Simulation summary

- CoCuAl4 in R-3m: DFT (LDA) density of states within about 0.2 eV of the Fermi level 0.482 states/eV per atom
- As1 Nb1 O4 in P-4m2, No. 115, using the SbNbO4 cell parameters: DFT-PBEsol density of states within about 0.2 eV of the Fermi level 0.057 states/eV per atom
- monoclinic copper difluoride, -4.5% [001] uniaxial strain, lateral dimensions fixed: DFT-PBE (remark: not the ground state; doubtful) density of states within about 0.2 eV of the Fermi level 0.201 states/eV per atom, spin polarisation near the Fermi level -57.06 %, energy relative to the unstrained cell 12.33 meV/atom, uniaxial stress, positive in tension -6.458 GPa
- Ag1 Al6 Co2 in P4/mmm, No. 123, under an applied pressure of 4 GPa: DFT-r2SCAN density of states within about 0.2 eV of the Fermi level 0.564 states/eV per atom